Zr₂N₂Se (P6₃/mmc), substitutional Nb on the Zr site, under the most favorable growth conditions for the defect
functional: r2SCAN with HSE06 band edges
remark: further charges may be stable
formation energy at the VBM for charge state +1: -0.70 eV
formation energy at the VBM for charge state 0: 0.44 eV

CaGeO₃ (calcium metagermanate) (P1̄), substitutional Al on the Ge site, Wyckoff position 2i (0.48, 0.44, 0.81), at the chemical potential limit that most favours the defect
functional: r2SCAN with HSE06 band edges
remark: further charges may be stable
formation energy at the VBM for charge state 0: 2.82 eV
formation energy at the VBM for charge state -1: 4.08 eV